- Zn4Fe4N7 [F-43m]: r²SCAN spin polarisation of a current along its best direction 0.0 %, largest altermagnetic splitting 0.00 eV, mean altermagnetic splitting 0.000 eV, lead of the best altermagnetic order over the best other -0.3 meV per magnetic atom
- ilmenite cobalt titanate: r2SCAN+U spin polarisation of a current along its best direction 0.0 %, largest altermagnetic splitting 0.00 eV, mean altermagnetic splitting 0.000 eV
- Ru2O5 [C2/c]: r2SCAN+rVV10 spin polarisation of a current along its best direction 26 %, largest altermagnetic splitting 0.37 eV, mean altermagnetic splitting 0.088 eV, lead of the best altermagnetic order over the best other 1.2 meV per magnetic atom
- VFeP [Pnma]: r²SCAN spin polarisation of a current along its best direction 0.0 %, largest altermagnetic splitting 0.00 eV, mean altermagnetic splitting 0.000 eV
- IrO2F2 [Fdd2]: r²SCAN spin polarisation of a current along its best direction 45 %, largest altermagnetic splitting 0.31 eV, mean altermagnetic splitting 0.077 eV, lead of the best altermagnetic order over the best other 2.4 meV per magnetic atom
- FeVO(PO4) [C2/c]: r2SCAN+U spin polarisation of a current along its best direction 0.0 %, largest altermagnetic splitting 0.00 eV, mean altermagnetic splitting 0.000 eV, lead of the best altermagnetic order over the best other -12.0 meV per magnetic atom
- TiF3 [I41/a]: r2SCAN+U spin polarisation of a current along its best direction 0.0 %, largest altermagnetic splitting 0.00 eV, mean altermagnetic splitting 0.000 eV, lead of the best altermagnetic order over the best other -5.6 meV per magnetic atom
- SrCu2PdO4 [P42/mmc]: r²SCAN spin polarisation of a current along its best direction 0.0 %, largest altermagnetic splitting 0.00 eV, mean altermagnetic splitting 0.000 eV, lead of the best altermagnetic order over the best other -2.6 meV per magnetic atom
- copper bismuth oxide [Pnnm]: r²SCAN spin polarisation of a current along its best direction 0.0 %, largest altermagnetic splitting 0.00 eV, mean altermagnetic splitting 0.000 eV, lead of the best altermagnetic order over the best other -10.6 meV per magnetic atom
- manganese(III) oxide [C2/c]: r2SCAN+U spin polarisation of a current along its best direction 0.0 %, largest altermagnetic splitting 0.00 eV, mean altermagnetic splitting 0.000 eV, lead of the best altermagnetic order over the best other -45.5 meV per magnetic atom
- cesium chromium tribromide [C2/c]: r2SCAN+U+rVV10 spin polarisation of a current along its best direction 0.0 %, largest altermagnetic splitting 0.00 eV, mean altermagnetic splitting 0.000 eV, lead of the best altermagnetic order over the best other -0.2 meV per magnetic atom
- rubidium ruthenate [Pnma]: r²SCAN spin polarisation of a current along its best direction 0.0 %, largest altermagnetic splitting 0.00 eV, mean altermagnetic splitting 0.000 eV, lead of the best altermagnetic order over the best other -1.9 meV per magnetic atom